the aqueous cleavage of the Si-Si bond of Si(NH2)3-SiH3 (a cluster model of silicon-rich nitride) by HF (extra explicit waters: 3, etchant: 1 M, mechanism: associative) was studied in PBE0-D3(BJ)/SMD//B3LYP-D4 (remark: this method missed its lab check), where its ΔG of the product complex vs. separated reactants (25 °C) equals -133.5 kJ mol⁻¹.
Within ωB97M-V/SMD//B3LYP-D4, Si–H bond oxidation by peracetic acid (PAA) in water for the Si(GeH$_{3}$)$_{2}$(OH)-H cluster model of SiGe (3 extra explicit H2O, [etchant] = 1 M, multistep oxidation pathway) (remark: this method missed its lab check) is found to have a ΔG of the product complex vs. separated reactants (25 °C) of -424.9 kJ mol⁻¹.